{"compound": "CsKAg2F6", "space_group": "I422", "method": "GGA-PBEsol", "remark": "doubtful: the cell and its end members may not have kept one structure", "mixing enthalpy with respect to I4/mcm CsAgF₃ and I4/mcm KAgF₃ [meV per atom]": 3.477}